Calculated properties

We ran DFT (PBE) on Bi3 Ir1 U5 (P63/mcm) and found that its maximum local magnetic moment is 2.65 Bohr magnetons, its saturation magnetic polarisation Js is 0.73 T, its unsigned degree of spin polarisation at EF is 69 % and its FM stabilisation energy against the most favourable competing order is 42 meV per magnetic atom.

When Fe3 Li4 Mo1 O8 (C222) is calculated with r2SCAN+U, the maximum local magnetic moment is 3.94 Bohr magnetons, the saturation magnetic polarisation Js is 0.00 T and the FM stabilisation energy against the most favourable competing order is -122 meV per magnetic atom.

When Cr1 O3 Th1 (Pnma) is calculated with r2SCAN+U, the maximum local magnetic moment is 2.96 Bohr magnetons, the saturation magnetic polarisation Js is 0.00 T and the FM stabilisation energy against the most favourable competing order is -21 meV per magnetic atom.

We ran r2SCAN+rVV10 on Gd2CF2 (P-3m1) and found that its maximum local magnetic moment is 6.91 Bohr magnetons, its saturation magnetic polarisation Js is 0.00 T and its FM stabilisation energy against the most favourable competing order is -4 meV per magnetic atom.

As measured, BiFeO3 (R3c) has an ordered moment of 3.75 μB (for Fe) and a saturation magnetisation of 0.0146 T (nanostructure, 300 K, weak ferromagnetism, nanocrystalline film, from hysteresis loop). We ran r2SCAN+U on BiFeO3 (P41) and found that its maximum local magnetic moment is 3.76 Bohr magnetons, its saturation magnetic polarisation Js is 0.00 T and its FM stabilisation energy against the most favourable competing order is -151 meV per magnetic atom.

When Cl5 Cr1 Tl3 (P4bm) is calculated with r2SCAN+U+rVV10, the maximum local magnetic moment is 3.37 Bohr magnetons, the saturation magnetic polarisation Js is 0.00 T and the FM stabilisation energy against the most favourable competing order is -4 meV per magnetic atom.

We ran HSE06 hybrid DFT on F3 Li3 Ni1 O1 (P4/mmm) and found that its maximum local magnetic moment is 1.69 Bohr magnetons, its saturation magnetic polarisation Js is 0.00 T and its FM stabilisation energy against the most favourable competing order is -86 meV per magnetic atom.

We ran r2SCAN+U on Hf2 Mn1 O6 Sr1 (Cmcm) and found that its maximum local magnetic moment is 4.23 Bohr magnetons, its saturation magnetic polarisation Js is 0.00 T and its FM stabilisation energy against the most favourable competing order is -6.4 meV per magnetic atom.